Simulation summary

r²SCAN predicts that the (001) surface of HfNi₂Si₃ [I4/mmm, No. 139] (without spin polarization) has a surface energy of 1.98 J/m².

r²SCAN gives the (213̄1) surface of Cr₇Mo [R3̄m, No. 166] (without spin polarization) a surface energy of 3.64 J/m².

r²SCAN gives the (103) surface of Ca₂HgS₄Zn [I4̄2m, No. 121] a surface energy of 0.45 J/m².

r2SCAN+rVV10 gives the (010) surface of pyroxene-type BiGaO₃ (remark: may be polar) a surface energy of 2.20 J/m².

r²SCAN predicts that the (100) surface of SbTi₈ [I4/mmm, No. 139] has a surface energy of 1.82 J/m².

r²SCAN gives the (212) surface of Ir₂NbTi [P4/mmm, No. 123] a surface energy of 2.32 J/m².

r2SCAN+rVV10 gives the (100) surface of Ag2HgSnTe2Se2 [C2] (remark: may be polar) a surface energy of 0.67 J/m².

r²SCAN predicts that the (221̄) surface of Cd₈Mg₈OSe₁₂Te₃ [C2, No. 5] has a surface energy of 0.41 J/m².